| formula | case | theory | remark | calculated in-gap impurity band centroid above the valence band edge [eV] | calculated lower edge of the in-gap impurity band relative to the VBM [eV] | calculated upper edge of the in-gap impurity band relative to the VBM [eV] | proportion of in-gap impurity band states occupied by electrons [%] | Zr-projected weight of the in-gap impurity band [%] | total projected weight of the in-gap impurity states on Zr's neighbors [%] |
|---|---|---|---|---|---|---|---|---|---|
| MgZnO2 (Pmc21) with Zr on 12.5% of the Zn sites (2.6×10²¹ cm⁻³) | ordered alloy, periodic array of neutral dopants, at the undoped r2SCAN lattice, no spin-orbit coupling | TASK on r²SCAN geometries | not checked against measurements; the host is distorted throughout the cell; the valence band edge is ill-defined | 1.98 | 1.57 | 2.17 | 100 | 2 | 2 |